Calculated properties

compound	system	method	remark	result
Hf-doped wurtzite Al₀.₇₅Sc₀.₂₅N with Hf on 6.25% of cation sites and charge-compensating vacancies on 2.08% of cation sites	(0001) epitaxial film, -2% biaxial strain, alloy modeled by one Al₃₂Sc₁₂Hf₃N₄₈ SQS, polarization reversal of 48 formula units along the lowest path found without constraints	r2SCAN+rVV10	-	volume per cation site at the transition state 22.64 Å^3; (c/a)_TS 1.584; computed Eg (at the transition state) 2.63 eV
polar orthorhombic (Pca21) Hf0.5Zr0.5O2 with Y on 3.12% of the cation sites and P on 3.12% of the cation sites	stress-free, one quasi-random Hf15Zr15YPO64 cell	r2SCAN+rVV10	-	volume per cation 33.77 Å^3; average anion off-centring along the polar direction, relative to the fluorite sites 0.258 Å
wurtzite Zn0.67Mg0.33O with Ca on 4.17% of the cation sites	stress-free, one quasi-random Zn30Mg16Ca2O48 cell, lowest unconstrained path found for polarization reversal in 48 formula units	r2SCAN+rVV10	-	volume per cation site at the transition state 22.90 Å^3; (c/a)_TS 1.328; computed Eg (at the transition state) 2.16 eV
polar orthorhombic HfO₂ (space group 29) with cation-site Gd at 12.5% and compensating O vacancies on 3.12% of the O sublattice	(001) epitaxial film, -2% biaxial strain, alloy modeled by one Hf₂₈Gd₄O₆₂ SQS, polarization reversal of 32 formula units along the lowest path found without constraints	r2SCAN+rVV10	the saddle is unconfirmed; 4f levels left out	volume per cation site at the transition state 33.07 Å^3; computed Eg (at the transition state) 4.45 eV